Simulation summary

α-cristobalite SiO<sub>2</sub>(101) surface with 4.9 single silanol groups per nm², band of the Si-O stretch of OH bonded to Si (mixed with the wag of SiH2 bonded to N and O; the lower in wavenumber of 2 such; 2 modes per cell) at the reacting site after the step O-SiMe3* + SiH2(NEt2)2 → O-SiH2(NEt2)* + SiMe3(NEt2) (earlier: SiMe3(NMe2) binds at O-H and loses NMe2 as HNMe2), simulation cell of 1.6 nm²; r2SCAN+rVV10 (remark: the product may have lower forms); average interatomic distance in the bonds that stretch: 1.632 Å; Cartesian spring constant between the bonded atoms along the internuclear axis: 25.6 eV/Å²; contrib. of named motion to band: 42 %